Computed values

Crystal & Space group & System & Theory & Remark & Highest Γ-point phonon frequency [cm⁻¹] \\
\hline
cubic Hf$_3$OTa & Pm$\bar{3}$m, cubic & - & HSE06 & without LO-TO splitting & 479 \\
Hf3Pt2SSe9 & P3m1 & - & rVV10 & without LO-TO splitting & 283 \\
beta1-Cu3Al & Fm-3m & +2% biaxial strain in the (111) plane & EAM (force field) & without LO-TO splitting & 272 \\
Sc4Pd3PtBi4 & P-43m & on the lattice of Gd4Pd3PtBi4 & r2SCAN & without LO-TO splitting & 177 \\